Within DD-r2SCAN, Cd on Si's site in alpha-quartz SiO2 [P3221] (in its lowest form at each charge) (remark: a doubtful state; depends on the cell's size; not checked against measurements) is found to have a shift per unit pressure of the (0/-1) defect level measured from the valence band edge, ET − EV of 175 meV/GPa and a d[EC − ε(0/-1)]/dP of -46 meV/GPa. A vacancy of La in rhombohedral LaAlO3 [R-3c] (in its lowest form at each charge) was studied in HSEsol (remark: rough, as the host's stress is far from linear; not checked against measurements), where its shift per unit pressure of the (-1/-2) defect level measured from the valence band edge, ET − EV equals 0 meV/GPa and its d[EC − ε(-1/-2)]/dP equals -11 meV/GPa.